* ScBaS2 (10-14) [R-3m, #166]: r²SCAN WF 1.94 eV
* CaZr2N3 [P-3m1], (01-12) surface: r²SCAN WF 1.92 eV
* ZnTi2N (001) [Cmcm, #63]: r²SCAN WF 3.85 eV
* Ir2Zn2B [Immm], (100) surface: r2SCAN+rVV10 WF 3.95 eV
* Ru4ThCs2Si2P2 (001) [I4/mmm, #139]: r2SCAN+rVV10 WF 2.30 eV
* NiCo2Fe2Ti (201) [P4/nmm, #129]: r²SCAN WF 4.28 eV
* Fe5Ga2Si [I4/mmm], (114) surface: r²SCAN WF 4.65 eV
* Mo3Te4 (01-12) [R-3, #148]: r2SCAN+rVV10 WF 5.22 eV
* A15 Mo3Pt [Pm-3n], (111) surface: r²SCAN WF 4.32 eV
* Cu4NiGe (100) [P4/nmm, #129]: r²SCAN WF 4.67 eV
* MnSb2O6 [P42/mnm], (110) surface: r²SCAN WF 6.00 eV
* AlOs4TaTiSc (312) [P4/mmm, #123]: GGA-PBEsol WF 4.15 eV
* Cu3O4 [P-1], (110) surface: r²SCAN WF 6.28 eV
* LuLa4ON4 (101) [C2/m, #12]: r2SCAN+rVV10 WF 1.98 eV
* Mo13N24 (0001) [P-6m2, #187]: r²SCAN WF 7.05 eV
* Bi2CuNi (11-21) [P-3m1, #164], treated as non-magnetic: r²SCAN WF 4.33 eV
* Ru2Tm5 (111) [C2/c, #15]: r²SCAN WF 2.83 eV
* Pd2TiSc (211) [Fm-3m, #225]: r²SCAN WF 3.54 eV
* Ti4GdC2O4 (130) [Cmc21, #36]: r²SCAN WF 2.45 eV
* Sr5Ge2 [C2/c], (111) surface: r²SCAN WF 2.60 eV
* Sc2Mg3Si3 [P63/mcm], (0001) surface: r²SCAN WF 3.08 eV
* ordered Ba1.5Sr0.5Ge (10-10) [P-62m, #189]: r²SCAN WF 1.82 eV
* BiSc2O (001) [P4/nmm, #129]: r²SCAN WF 3.23 eV
* Pd5Rh (01-13) [P-3m1, #164]: r²SCAN WF 5.01 eV
* W3Si4 (103) [I4/mmm, #139]: r²SCAN WF 4.98 eV
* Zr5KN5 (001) [P4/nmm, #129]: r2SCAN+rVV10 WF 2.37 eV
* Pt3SrO6 (10-1) [C2/m, #12]: r²SCAN WF 5.40 eV
* Cu3Au-type SnPd3 (211): r²SCAN WF 4.53 eV
* TiSiSe [P4/nmm], (001) surface: r²SCAN WF 5.09 eV
* Fe2VSc (311) [Fm-3m, #225]: r²SCAN WF 3.45 eV
* BiPb3Cd2 (112) [I41/amd, #141]: r²SCAN WF 3.89 eV
* Al2NiFe (111) [Fm-3m, #225]: r²SCAN WF 4.14 eV